When interstitial H near the SiO₂/4H-SiC interfaces on both polar faces (model 3) (1.7 Å into the 4H-SiC from interface 1, the Si face, (0001), of 4H-SiC against SiO2, bonded to 1 C at charge +1, bonded to 3 Si at charge -1) is calculated with r2SCAN (remark: one site in one model; shallow levels aren't counted), the stable charge with the Fermi level at the VBM of 4H-SiC is 1 e and the stable charge with the Fermi level at the CBM of 4H-SiC is -1 e.